Computed values

AlNb2C MAX phase in P6_3/mmc, +1.5% (0001) biaxial strain by PBE → volume 14.9 Å^3/atom
Be3HgS2Se2 in Pmm2, -1% (010) biaxial strain by r2SCAN → calculated band gap 1.81 eV
BaB2VO6 in R-3 by PBE+U → largest atomic spin magnetic moment 1.030 Bohr magnetons
Mn2PtRu in F-43m by MACE-MPA-0 (machine-learned potential) (remark: not the ground state) → volume 14.4 Å^3/atom